NiFeSiO4 (Pnma) / r2SCAN+U / net magnetization 0.00 μ_B/atom
hexagonal Pt₃Y₅ (P6₃/mcm, No. 193) / DFT-r2SCAN / net magnetization 0.00 μ_B/atom
trigonal Ti₂ZrO₆ (P3̄1m, No. 162) / DFT-r2SCAN / net magnetization 0.00 μ_B/atom
ZrTi4N6 (C2/m) / DFT-PBEsol / net magnetization 0.00 μ_B/atom
cubic Zr₃GaN₄ (Pm3̄m, No. 221) / r2SCAN+rVV10 / net magnetization 0.00 μ_B/atom
trigonal PdSrTeO₆ (P312, No. 149) / DFT-r2SCAN / net magnetization 0.00 μ_B/atom
tetragonal SnCdLi₂Te₄ (I4̄, No. 82) / r2SCAN+rVV10 / net magnetization 0.00 μ_B/atom
monoclinic TaHfSe₄ (C2/m, No. 12) / rev-vdW-DF2 / net magnetization 0.00 μ_B/atom
orthorhombic BiSc₄S₂ (Cmcm, No. 63) / DFT-r2SCAN / net magnetization 0.00 μ_B/atom
trigonal Ta₄Sr₂Ba₃O₁₅ (P3̄m1, No. 164) / DFT-r2SCAN / net magnetization 0.00 μ_B/atom
orthorhombic AuGeTe (Pmn2₁, No. 31) / r2SCAN+rVV10 / net magnetization 0.00 μ_B/atom
orthorhombic ZnNa₂Se₂ (Ibam, No. 72) / r2SCAN+rVV10 / net magnetization 0.00 μ_B/atom
tetragonal trizinc diphosphide / DFT-r2SCAN / net magnetization 0.00 μ_B/atom
hexagonal Zn₄NiLa (P6̄m2, No. 187) / DFT-r2SCAN / net magnetization 0.00 μ_B/atom
Ca3MgTe4 (Cmmm) / r2SCAN+rVV10 / net magnetization 0.00 μ_B/atom
ScMgIn (P63/mmc) / DFT-r2SCAN / net magnetization 0.00 μ_B/atom